the reaction Ru(C2H5)Cp(CO)2(g) + (CH3)3CNH2(g) → Ru(s) + 5 C2H4(g) + HCN(g) + 2 CO(g) was studied in rev-vdW-DF2 (remark: this method missed its lab check, putting depositions too far uphill), where its electronic energy of reaction equals 6.69 eV, its ΔG at 200 °C with each gas at 1 bar equals 1.61 eV, its ΔG at 300 °C with each gas at 1 bar equals 0.67 eV and its ΔG at 400 °C with each gas at 1 bar equals -0.26 eV. Within r²SCAN+rVV10//rev-vdW-DF2, the reaction MoOCl4(g) + 2 CH3CH2OH(g) → Mo(s) + 2 CH3CHO(g) + 1/2 O2(g) + 4 HCl(g) (remark: this method missed its lab check, putting depositions too far uphill) is found to have an electronic energy of reaction of 5.23 eV, a ΔG at 200 °C with each gas at 1 bar of 2.33 eV, a ΔG at 300 °C with each gas at 1 bar of 1.84 eV and a ΔG at 400 °C with each gas at 1 bar of 1.34 eV. the reaction Rh(CH2CHCHCH2)Cp(g) + 9 (CH3)2NNH2(g) → Rh(s) + 9 CH3NCH2(g) + 9 HCN(g) + 29/2 H2(g) was studied in RPBE//rev-vdW-DF2 (remark: this method missed its lab check, putting depositions too far uphill), where its electronic energy of reaction equals 11.69 eV, its ΔG at 200 °C with each gas at 1 bar equals -8.20 eV, its ΔG at 300 °C with each gas at 1 bar equals -11.46 eV and its ΔG at 400 °C with each gas at 1 bar equals -14.77 eV. the reaction Ir(acac)(CO)2(g) → Ir(s) + C2H4(g) + 1/2 C2H2(g) + 4 CO(g) + H2(g) (acac: acetylacetonate) was studied in optB88-vdW//rev-vdW-DF2 (remark: this method missed its lab check, putting depositions too far uphill), where its electronic energy of reaction equals 5.74 eV, its ΔG at 200 °C with each gas at 1 bar equals 1.25 eV, its ΔG at 300 °C with each gas at 1 bar equals 0.44 eV and its ΔG at 400 °C with each gas at 1 bar equals -0.37 eV.